Computed values

AgMgIn2Te4 [Fmm2] by r2SCAN+rVV10 => bulk modulus 33 GPa
ScNiAl [P-62m] by r2SCAN meta-GGA => bulk modulus 117 GPa